Calculations on a neutral Pd monovacancy (next to 10 Pd and 2 Y) in cubic Y-Pd compound YPd₇ (space group #225) (32-atom cell, Pd-rich) with PET-MAD-S 1.6 (machine-learned potential) yield a formation energy E_f of 1.4 eV.
Calculations on a neutral Ti monovacancy in trigonal Ge2 Nb3 Si1 Ti3 (space group #157) (27-atom cell, from the pure elements) with PET-MAD-S 1.6 (machine-learned potential) yield a formation energy E_f of 2.4 eV.
Calculations on a neutral Zr monovacancy in orthorhombic Zr-Co-Al compound Zr₂Co₂Al (space group #71) (30-atom cell, from the pure elements) with AM05 (remark: doubtful: it includes the strain energy of another functional's geometry) yield a formation energy E_f of 3.7 eV.
Calculations on a neutral Sb antisite on the Al site (next to 4 Sb) in tetragonal Al5 P1 Sb4 (space group #82) (40-atom cell, from the pure elements) with PET-OMat-S (machine-learned potential) yield a formation energy E_f of 1.5 eV.
Calculations on a neutral Se monovacancy (next to 3 Hg and 1 Mg) in orthorhombic magnesium mercury selenide (MgHgSe₂) (space group #31) (32-atom cell, from the pure elements) with r2SCAN-L (remark: doubtful: it includes the strain energy of another functional's geometry) yield a formation energy E_f of 1.7 eV.
With r2SCAN, we obtain for a neutral Sc vacancy (next to 6 Ga and 1 Ge) in Sc4Ga3Ge (space group Pmm2) (32-atom cell, from the pure elements) a formation energy E_f of 3.3 eV.
Calculations on a neutral Pd monovacancy (site 4 of 5) in tetragonal Mg-Sc-Pd compound MgSc₃Pd₁₂ (space group #123) (32-atom cell, from the pure elements) with r2SCAN yield a formation energy E_f of 1.7 eV.
Calculations on a neutral Rh antisite on the Co site in tetragonal Ti-Rh-Co compound Ti₄RhCo (space group #123) (24-atom cell, from the pure elements) with PBEsol yield a formation energy E_f of -0.9 eV.